Calculated properties

compound; space group; method; remark; band gap by HSE06 [eV]
rhombohedral Mn₂AlOsO₆; R3; HSE06 hybrid DFT; -; 1.87
As2Te; P-3m1; HSE06 hybrid DFT; -; 0.00
Li2Ni4TiO8; P-1; HSE06 hybrid DFT; -; 1.61
MnFeF5; C2; HSE06 hybrid DFT; -; 2.64
orthorhombic LiCr₂O₄; Pmc2₁; HSE06 hybrid DFT; -; 0.88
monoclinic Cs₉Ni₈O₁₇; C2/m; HSE06 hybrid DFT; -; 2.26
Eu2AlTaO6; R-3; HSE06 hybrid DFT; -; 1.97
CsKFe2S4; C2; HSE06 hybrid DFT; -; 2.52
tetragonal V₃O₂F₄; P4₁2₁2; HSE06 hybrid DFT; -; 0.59
Na3V5O12; C2/c; HSE06 hybrid DFT; -; 2.10
monoclinic Sr₄Co₃O₉; Cm; HSE06 hybrid DFT; -; 2.60
rhombohedral Ag₃ReO₅; R3̄; HSE06 hybrid DFT; -; 0.46
tetragonal Na₂Fe₅O₈; P4̄; HSE06 hybrid DFT; -; 1.75
orthorhombic EuMgH₄; Cmc2₁; HSE06 hybrid DFT; -; 1.54
monoclinic Pr₄Co₂O₉; P2; HSE06 hybrid DFT; 4f levels left out; 2.64
rhombohedral VSiF₆; R3̄; HSE06 hybrid DFT; -; 5.02